| compound | system | method | remark | result |
|---|---|---|---|---|
| freestanding (010)-oriented nonpolar Pbcn ZrO₂ thin film with a thickness of 8 cation layers | indices based on a 5.0 × 5.6 × 5.2 Å unit cell, bare surfaces | r²SCAN+rVV10 | not checked against measurements; the Pbcn crystal isn't quite a minimum; the film left that phase as it relaxed, and what it became depends on the search; the k-mesh can miss a band edge | ionisation energy (mean of both faces) 7.51 eV; electron affinity (mean of both faces) 3.53 eV; calculated band gap (counting any surface states) 3.98 eV |
| a free-standing (011) film of 8 cation layers cut from monoclinic (P21/c) Hf0.5Zr0.5O2 | Hf and Zr in alternate planes, with 1 × (O replaced by 2 F) on each face per 38 Å² cell | one-shot HSE06 on r²SCAN+rVV10 orbitals and geometries | this method missed its lab check; the k-mesh can miss a band edge | ionisation energy (from the bulk band edge, face with the higher vacuum level) 9.00 eV; ionisation energy (from the bulk band edge, face with the lower vacuum level) 8.96 eV |
| unsupported 6-cation-layer (010) slab cleaved from ferroelectric o-HfO₂ (Pca21) | c-axis polarization, substitution of 2 Cl for one O on both sides of the slab (1 per side, cell area 26 Å²) | r²SCAN+rVV10 | not checked against measurements; the k-mesh can miss a band edge | ionisation energy (mean of both faces) 7.67 eV; electron affinity (mean of both faces) 4.11 eV; calculated band gap (counting any surface states) 3.57 eV |